Simulation summary

With PET-MAD-S 1.6 (machine-learned potential), we obtain for tetragonal ZrAl (P4/mmm) (remark: doubtful: the cell and its end members may not have kept one structure) an energy of mixing from Zr and Al in the Fm-3m structure of -524.2 meV/atom.